Calculated properties

| formula | symmetry | method | result |
|---|---|---|---|
| NiCO3 | Pnma, orthorhombic | r²SCAN+U | distance to the next valence band of its spin 0.00 eV |
| TlCuRhBr6 | C2, monoclinic | r²SCAN+rVV10 | distance to the next valence band of its spin 0.07 eV |
| Rb5TcO4F2 | Amm2 | r2SCAN | distance to the next valence band of its spin 0.09 eV |
| GdBi2O4At | P4/mmm | r2SCAN | distance to the next valence band of its spin 0.00 eV |
| NaAg2ThCl8 | P2/m, monoclinic | r²SCAN+rVV10 | distance to the next valence band of its spin 0.17 eV |
| K2NpI6 | R-3, rhombohedral | r²SCAN+rVV10 | distance to the next valence band of its spin 0.00 eV |
| CsCoScTe3 | Cmcm, orthorhombic | r²SCAN+rVV10 | distance to the next valence band of its spin 0.15 eV |
| KMgCrF6 | P-31c, trigonal | r²SCAN+U | distance to the next valence band of its spin 0.00 eV; distance to the valence top of the other spin 2.40 eV |
| YBi2FeO6 | R3, rhombohedral | r²SCAN+U | distance to the next valence band of its spin 0.02 eV |
| C32H20Cl4Cu2N2O8 | C2/m, monoclinic | r²SCAN+rVV10 | distance to the next valence band of its spin 0.48 eV |
| KPbCrCl6 | P312, trigonal | r²SCAN+U+rVV10 | distance to the next valence band of its spin 0.06 eV |
| BaCoO2Br | Cmcm, orthorhombic | r²SCAN+U | distance to the next valence band of its spin 0.39 eV |